Simulation summary

ZrO₂:(V,N) in the polar Pca2₁ phase, 3.12% cation-site V and 1.56% anion-site N, cell and ions relaxed to zero stress, single Zr₃₁VO₆₃N SQS cell, single-domain state, 1 along the long axis, 3 along P measured from the fluorite phase by DFT-LDA (remark: not checked against measurements; functionals disagree widely) → piezoelectric stress constant e33 -2.40 C m⁻²